First-principles data

compound, space group, system, theory, remark, specific surface energy [J/m2], experiment
(112̄0) K₄ZnPAs surface, "R3m, No. 160", slab thickness = 5.6 Å, PW91, doubtful: it includes the strain energy of another functional's geometry, 0.30, -
(100) Si₃CGe₂ surface, "Imm2, No. 44", slab thickness = 3.6 Å, PET-MAD-S 1.6 (machine-learned potential), -, 0.98, -
(100) Cd₅S₄Se surface, "Imm2, No. 44", slab thickness = 4.2 Å, PBEsol, -, 0.35, -
(010) Al₂InGa₃Sb₆ surface, "Cm, No. 8", slab thickness = 13.1 Å, PET-MAD-S 1.6+D3(BJ) (machine-learned potential), -, 0.73, -
(001) α-cristobalite SiO₂ surface, -, slab thickness = 8.8 Å, r2SCAN, doubtful: it includes the strain energy of another functional's geometry, 2.15, SiO2 (amorphous): mean surface energy 0.27 J/m² (surface enthalpy)
(0001) Au₂Cu surface, "P3̄m1, No. 164", slab thickness = 13.4 Å, PET-MAD-S 1.6 (machine-learned potential), -, 0.68, -
(112̄0) BaSrF₄ surface, "R3̄m, No. 166", slab thickness = 6.4 Å, revTPSS, doubtful: it includes the strain energy of another functional's geometry, 0.46, -
(112̄0) TaWN₂ surface, "P6̄m2, No. 187", slab thickness = 7.3 Å, PBE, -, 2.13, -
MnFe2Co2, C2/m, "(001) surface, 4.5 Å film", PBE, -, 2.52, -
V3B2, P4/mbm, "(100) surface, 5.7 Å film", PBE, -, 3.92, -
(101̄0) TiMoN₂ surface, "P3̄m1, No. 164", slab thickness = 7.4 Å, PBEsol, -, 2.30, -
(001) LaNiBN surface, "P4/nmm, No. 129", slab thickness = 14.7 Å, r2SCAN, -, 0.95, -
(112̄0) MgZnO₂ surface, "R3̄m, No. 166", slab thickness = 4.5 Å, PBE, doubtful: it includes the strain energy of another functional's geometry, 2.11, -
(010) W₂MoN₃ surface, "Cm, No. 8", slab thickness = 5.7 Å, r2SCAN+D3(BJ)-ATM, doubtful: it includes the strain energy of another functional's geometry, 2.19, -
(110) ScInN₂ surface, "P4/mmm, No. 123", slab thickness = 6.8 Å, PET-MAD-S 1.6 (machine-learned potential), -, 1.14, -
(112̄0) AgCrTe₂ surface, "P3̄m1, No. 164", slab thickness = 4.2 Å, PET-OMat-S (machine-learned potential), -, 0.20, -
(112̄0) WSi₃C₄ surface, "P3m1, No. 156", slab thickness = 6.2 Å, PBE, -, 2.24, -
HfTiC, Cmmm, "(010) surface, 15.3 Å film", PET-OMat-S (machine-learned potential), -, 2.08, -
(001) TiO₂ surface, "Pnma, No. 62", slab thickness = 9.0 Å, PBEsol, -, 0.79, "TiO2 (rutile, P42/mnm): mean surface energy 2.2 J/m² (calorimetry)"
(100) MgAs₂O₆ surface, "P4₂/mnm, No. 136", slab thickness = 8.9 Å, r2SCAN, doubtful: it includes the strain energy of another functional's geometry, 0.69, -
(100) FeB-type TiSi surface, "Pnma, No. 62", slab thickness = 13.1 Å, PBE, -, 2.32, -
RuNiGe2, Pmc21, "(010) surface, 6.2 Å film", PBEsol, -, 2.73, -
(010) CuGaSSe surface, "Cc, No. 9", slab thickness = 7.7 Å, SevenNet-l3i5 (machine-learned potential), -, 0.38, -
(110) Ru₃Ni surface, "Cmc2₁, No. 36", slab thickness = 9.0 Å, MACE-MPA-0 (machine-learned potential), -, 2.94, -